Computed values

According to scalar-relativistic ωB97M-V, an isolated neutral Ag–Hg atom pair (lowest-energy spin-unrestricted solution found) (remark: unlike r2SCAN's) has a net number of unpaired spins (0.5 Å apart) of 3.